Calculated properties

Ge2InSbTe5 (#156) by rev-vdW-DF2 → lattice constant a 4.243 Å, lattice constant c 17.23 Å, density 6.307 g/cm³, mean distance to the nearest neighbour 2.933 Å, shortest distance from In to its first shell of neighbours 2.932 Å, longest distance from In to its first shell of neighbours 3.132 Å; vs experimental value: Ge2InSbTe5 (trigonal, P-3m1): density 6.4356 g/cm³ (X-ray density from lattice parameters)
NiPd2In (#216), external pressure of 2 GPa by DFT (PBEsol) → lattice constant a 6.155 Å, density 11.01 g/cm³, mean distance to the nearest neighbour 2.665 Å, shortest distance from Pd to its first shell of neighbours 2.665 Å, longest distance from Pd to its first shell of neighbours 2.665 Å, change in volume -1.126 %
BeGeBi2 (#160) by rSCAN → density of states within about 0.2 eV of the Fermi level 0.124 states/eV per atom
antifluorite K2ReBr6, biaxially strained by -1% in the (111) plane by DFT (PBE) (remark: not the ground state) → net moment 0.33 μB/atom
antifluorite Li2S (#225) by PET-OMat-S (machine-learned potential) → bulk modulus 41 GPa; vs experimental value: bulk modulus 52 GPa
FePtNi3 (I4mm), +2% biaxial strain in the (001) plane by MS2 → net moment 1.12 μB/atom
TiCrC2 (#166), biaxially strained by -1.6% in the (0001) plane by DFT (PBEsol) → strain normal to the (0001) plane 0.993 %
ScAlO3 (#160) by GW (G0W0 from PBE) → calculated smallest direct gap 4.811 eV
Fe3CoPt3Ni5 (#25), +3% biaxial (001) strain at constant perpendicular cell length by DFT (PBE) → calculated band gap 0.00 eV
MoVS2Se2 (#187), +2.4% biaxial (0001) strain at constant perpendicular cell length by SCAN → net moment 0.17 μB/atom
NiFe (Pm-3m), at 2.5 GPa by revPBE → net moment 1.75 μB/atom; vs experimental value: Fe0.5Ni0.5 (alloy, Fm-3m) at ambient pressure: saturation moment per atom 1.56 μB (single crystal, 300 K, disordered, volume magnetization)
InBNP (#156), -2.4% biaxial (0001) strain at constant perpendicular cell length by DFT (PBEsol) → mean distance to the nearest neighbour 1.794 Å, shortest distance from B to its first shell of neighbours 1.527 Å, longest distance from B to its first shell of neighbours 1.527 Å